Computed values

r²SCAN+rVV10 predicts that a surface Ru atom (bonded to 9 Ru, and to Al of the adsorbate; level with the adsorbate-free surface's top heavy atom; one of 2 alike) beside reacted AlHMe2 (split into CH4Al (on Ru) and CH3 (on Ru)) on adsorbate-free Ru (0001) facet (coverage = 0.99/nm2) (remark: other products may be lower) has a shortest bond length Ru-Ru of 2.58 Å, a longest bond length Ru-Ru of 2.81 Å and a bond length Ru-Al (to the adsorbate) of 2.58 Å.